Calculated properties

TiAu₂Al intermetallic, slab cut parallel to the (110) plane, around 9 Å in thickness by r2SCAN -> net moment 0.3 μB per atom
Cs₄RhO₄ (cesium rhodium oxide) (space group I4/m) by SCAN+rVV10 (remark: not the ground state) -> net moment 0.3 μB per atom
CrRh₈ intermetallic, slab cut parallel to the (100) plane, ≈8-Å-thick layer, film plane {110} in the underlying cubic frame, outermost Rh exchanged for Co by PBEsol (remark: doubtful) -> net moment 0.6 μB per atom
MnRuBi₃P (manganese ruthenium bismuth phosphide) (space group Pm) by v2-sregTM (remark: not the ground state) -> net moment 0.6 μB per atom